HSE06 on r2SCAN geometries run on cubic Si (Fd-3m), (111) cleavage through a layer of interstitial F, F areal density 1.95 nm⁻², i.e. 1 per 4 in-plane primitive cells, uncharged cell, interlayer spacing 2.36 Å at the cut (remark: not checked against measurements; may depend on the slab's thickness; less certain, as the guest may lift the face's reconstruction) finished: change in relaxed work of separation per F atom (bulk-to-surface segregation energy, negative if embrittling) = -3.16 eV, relative change in relaxed cleavage energy compared with the pristine crystal = -32.3 %, energy per unit cross-sectional area to cleave into two relaxed surfaces = 2.07 J/m²